Simulation summary

| Compound | Symmetry | System | Functional | Remark | Result | lab value |
|---|---|---|---|---|---|---|
| La2PbSe | P4/mmm | - | linear response in PBEsol, with spin-orbit coupling | - | electron-phonon coupling λ, with spin-orbit coupling 0.13 | - |
| Rb2NiAs2 (rubidium nickel arsenide) | Cmcm, No. 63 | - | r²SCAN+rVV10 | - | static dielectric constant 12 | - |
| MnGe2O6 | P42/mnm, No. 136 | temperature: 300 | r²SCAN+U | without scattering by spins | lattice thermal conductivity in its best direction at 300 K by the Boltzmann equation in r2SCAN+U 46.39 W/(m K); mean lattice thermal conductivity with one isotope of each element at 300 K by the Boltzmann equation in r2SCAN+U 39.12 W/(m K); lattice thermal conductivity along a at 300 K by the Boltzmann equation in r2SCAN+U 33.03 W/(m K); lattice thermal conductivity along b at 300 K by the Boltzmann equation in r2SCAN+U 33.03 W/(m K); lattice thermal conductivity along c at 300 K by the Boltzmann equation in r2SCAN+U 46.39 W/(m K) | - |
| CuIn2PSe2 | I-4m2, No. 119 | - | HSE06 | - | calculated band gap 0.8 eV | - |
| ordered Ta0.5Nb0.5N | P-3m1, No. 164 | - | r²SCAN | - | density 11.69 g/cm³; cohesive energy 7.31 eV/atom; states at Fermi level 0.103 per eV per atom | - |
| SrWSiN4 | Pca21, No. 29 | - | r²SCAN | - | formation energy -1.1 eV per atom | - |
| Ti4As3 | I-43d | - | PBEsol | - | magnetic moment 0.0 μB per atom | - |
| Tl2SnSiTe4 | P21/c, No. 14 | - | HSE06 | - | calculated least direct gap 1.37 eV | - |
| normal spinel MgAl2O4 | - | - | r²SCAN | - | formation energy -3.3 eV per atom | formation enthalpy = -2299.3 kJ/mol, or -3.4044 eV/atom (spinel, 298 K) |
| Si13F42 | Pm, No. 6 | - | an independent-particle absorption spectrum (r²SCAN, shifted to HSE06's gap) | - | calculated height of the onset of absorption above the band gap 0.00 eV; birefringence at 589 nm 0.212; refractive index at 589 nm 1.37 | - |
| 3C-SiC | F-43m, No. 216 | - | r²SCANh | - | electronic permittivity 6.34; lowest optical vibration at Γ 808 cm⁻¹; highest vibration at Γ, with the longitudinal shift 994 cm⁻¹ | electronic permittivity = 6.52 (3C, index squared extrapolated to zero photon energy, refractive index extrapolation) |
| Cs4BeBi2 intermetallic | R-3m, No. 166 | - | r²SCAN+rVV10 | - | formation energy -0.4 eV per atom | - |
| half-Heusler HfIrSb | F-43m | temperature: 300 | r²SCAN | - | lattice thermal conductivity along c at 300 K by the Boltzmann equation in r2SCAN 22.33 W/(m K) | - |
| Ti2AlC (titanium aluminum carbide) | R-3m, No. 166 | - | r²SCAN | - | volume 14 Å³ per atom | - |
| FeTaO4 (iron tantalum oxide) | I41md, No. 109 | - | r²SCAN+U | - | lowest optical vibration at Γ 92 cm⁻¹ | - |
| Ti13Co2 intermetallic | P-1, No. 2 | - | r²SCAN | - | width of the hyperbolic range of photon energy 0.00 eV; chroma C* 2; lightness L* 80; redness a* 1; yellowness b* 2; least plasma energy over polarisations 1.48 eV | - |